| Formula | Symmetry | Functional | Absorption of a small sphere in water (400 to 700 nm) [μm²/μm³] | Absorption of a small sphere in water (700 to 1350 nm) [μm²/μm³] |
|---|---|---|---|---|
| TiNiAs | Pnma, #62 | DFT-r2SCAN | 13 | 4.7 |
| ErCuIn | P-62m, #189 | DFT-r2SCAN | 17 | 4.8 |
| Ca2Rh3CuGe4 | P-4m2, #115 | DFT-r2SCAN | 31 | 3.9 |
| Sc2MgRh3 | P-3m1, #164 | DFT-r2SCAN | 23 | 4.6 |
| SrLa2YRu | P4/mmm | DFT-r2SCAN | 17 | 6.9 |
| Mg4NiIn | Immm, #71 | DFT-r2SCAN | 10 | 2.5 |
| InSnO2 | R-3m, #166 | DFT-r2SCAN | 48 | 1.5 |
| Zr5RuSb3 | P63/mcm, #193 | DFT-r2SCAN | 12 | 4.9 |
| SrAu6Al | P4/mmm, #123 | DFT-r2SCAN | 31 | 3.1 |
| SrAuIn | Pnma, #62 | DFT-r2SCAN | 19 | 6.3 |
| Ca2TiIr4Si3 | P-4m2, #115 | DFT-r2SCAN | 13 | 5.2 |
| RhCu2Zn5 | I4/mmm | DFT-r2SCAN | 21 | 3.3 |
| Rh4CuZn5 | P4/mmm, #123 | DFT-r2SCAN | 19 | 6.4 |
| Ni4CuGa3 | P4/mmm, #123 | DFT-r2SCAN | 23 | 6.6 |
| CaMo2B6 | Immm, #71 | DFT-r2SCAN | 18 | 7.3 |
| LiErGe | P-62m | DFT-r2SCAN | 11 | 3.1 |